Simulation summary

PET-MAD-S 1.6 (machine-learned potential) run on LaSrBi (Imm2) finished: compression modulus = 39 GPa
MACE-MPA-0 (machine-learned potential) run on ordered Ta0.5Nb0.5N (C2) finished: compression modulus = 408 GPa
PET-OMat-S (machine-learned potential) run on C15 CaNi2 (Fd-3m) finished: compression modulus = 92 GPa
DFT-PBEsol run on ordered AlP0.5Sb0.5 (P4/mmm) finished: compression modulus = 82 GPa
PET-OMAD-S (machine-learned potential) run on rutile-type WO2 finished: compression modulus = 285 GPa
Stillinger-Weber (force field) run on ordered HgS0.5Te0.5 (R3m) finished: compression modulus = 51 GPa
PET-OMAD-S (machine-learned potential) run on Al2PAs (R3m) finished: compression modulus = 76 GPa
PET-MAD-S 1.6 (machine-learned potential) run on SrSnNCl (R3m) finished: compression modulus = 24 GPa